## Yb6LuScO2 (Fm-3m, no. 225)
r2SCAN results
remark: doubtful; without LO-TO splitting
highest zone-center phonon frequency: 227 cm-1

## TiVMo2N2 (Imm2)
vdW-DF results
theoretical band gap: 0.0 eV

## Ga4P3Bi (P-43m, no. 215)
SOGGA11-X results
theoretical band gap: 2.2 eV

## Si3As4 (Fd-3m)
OFR2 results
volume: 20 Å³/atom

## MgSnBi2 (I-42d, no. 122)
LDA results
formation energy: 0.0 eV/atom

## PdCu3 (Pmm2, no. 25)
optB88-vdW results
density of states within about 0.2 eV of the Fermi level: 0.306 states/eV per atom
mean Fermi velocity: 7.627 10⁵ m/s

## Co2InGe2 (P-3m1, no. 164)
SevenNet-l3i5 (machine-learned potential) results
elastic constant C44: 20.51 GPa
Poisson's ratio (Hill average): 0.389
longitudinal speed of sound in a polycrystal: 4.249 km/s
transverse speed of sound in a polycrystal: 1.810 km/s
elastic Debye temperature: 243.4 K

## SrMg2P2O8 (R-3, no. 148)
PBEsol results
shear modulus (Hill average): 52.19 GPa
Young's modulus (Hill average): 127.1 GPa
elastic constant C11: 211.9 GPa
elastic constant C12: 72.54 GPa
elastic constant C13: 39.19 GPa

## TiGe3C4 (R3m, no. 160)
PBEsol results
static dielectric constant: 16

## PbRhCl6 (R-3m, no. 166), at the lattice parameters of BaRhCl6
r2SCAN results
lowest optical phonon at the zone centre (negative if imaginary): -50.72 cm⁻¹

## Ge3C (P-3m1, no. 164), at the lattice parameters of Si3C
PET-OMAD-S (machine-learned potential) results
lowest optical phonon at the zone centre (negative if imaginary): 41.45 cm⁻¹

## CaY2Cu (P4/mmm, no. 123)
vdW-DF2 results
formation energy: -0.1 eV/atom